Simulation summary

In8Te3Se4S [P3m1], bromine at the selenium position (site 3 of 4), 1/12 substitution by r2SCAN+D3(BJ) -> a 4.152 Å, c lattice constant 34.28 Å, ⟨dNN⟩ (dopant site, 3-fold coordination) 2.866 Å, relative change in volume per atom 1.339 %
CaIn2Te4 [Cccm], bismuth at the tellurium position (site 2 of 2), 1/16 substitution by r²SCAN -> a 7.253 Å, b-axis lattice constant 11.61 Å, c lattice constant 11.62 Å, ⟨dNN⟩ (dopant site, 2-fold coordination) 2.891 Å, relative change in volume per atom 0.209 %
SrMg2Rh2 [I4/mmm] by LDA -> density of electronic states g(E) within roughly 0.4 eV on either side of the Fermi level 0.586 states/eV per atom
Ru3Pt2Ni [P3m1], (11-20) facet, 4.1 Å thin film by r²SCAN -> density of electronic states g(E) within roughly 0.2 eV on either side of the Fermi level 1.167 states/eV per atom, degree of spin polarisation around EF -6.88 %, maximum spin magnetic moment on a single atom 1.073 Bohr magnetons
Pb2SSe [Cm], neutral lead vacancy (site 2 of 6), vs. pure elements, 36 atoms/cell by PBEsol -> formation energy 2.2 eV
TiPdP, (001) film, about 11 Å thick (on the ordered crystal's own axes), with Zr for the outermost Ti by HSE06 -> density of electronic states g(E) within roughly 0.2 eV on either side of the Fermi level 0.515 states/eV per atom
TiSn3S6Se2 [R-3m], chlorine at the selenium position, 1/4 substitution by HSE06 (remark: doubtful: it includes the strain energy of another functional's geometry) -> substitutional energy -0.5 eV
Ta2W2MoN5 [P-6m2] by PBEsol -> density of electronic states g(E) within roughly 0.4 eV on either side of the Fermi level 0.371 states/eV per atom